Computed values

Task: estimate the PET-OMat-S (machine-learned potential) result for Sr2Mg2ZnCu3Si4 [Cm].
Answer: mean atomic volume 19 Å^3/atom

Q: What does hybrid DFT (HSE06) give for the (11-20) trigonal CoNiCu2 surface [P3m1] (7.4 Å slab)?
A: The electronic DOS in a window of about ±0.2 eV centered on the Fermi energy is 0.237 states/eV per atom, the spin polarization near the Fermi level is 5.23 % and the highest spin moment of any atom is 2.275 μ_B.

Q: What does DFT (r2SCAN) give for cubic Sc8MgZn3Ga4 [Pm-3m]?
A: The enthalpy of formation is -0.5 eV atom⁻¹.

Task: estimate the PET-OMat-S (machine-learned potential) result for neutral antisite phosphorus on the gallium sublattice in monoclinic GaAlP2 [P2/m] (48-atom cell, chemical potentials of the pure elements).
Answer: formation enthalpy 1.6 eV

Q: What does DFT (r2SCAN) give for substitutional tin on the silicon site in D88 Zr5Si3 (on 1 of 12 sublattice sites)?
A: The ΔE_sub is 0.9 eV.

Task: estimate the DFT (r2SCAN) result for the (100) tetragonal Y2Ni2Sn surface [P4/mbm] (3.6 Å slab).
Answer: mean nearest-neighbour distance 2.544 Å, extent of the slab's atomic coordinates along the surface normal 2.475 Å and separation of the closest pair of atoms 2.460 Å

Task: estimate the hybrid DFT (HSE06) result for the (001) perovskite ScVO3 surface (7.5 Å slab).
Answer: E_vac − E_VBM 5.4 eV

Q: What does DFT (r2SCAN) give for tetragonal FeAuZn [P4/nmm]?
A: The electronic DOS in a window of about ±0.2 eV centered on the Fermi energy is 0.453 states/eV per atom, the spin polarization near the Fermi level is -38.02 % and the highest spin moment of any atom is 2.832 μ_B.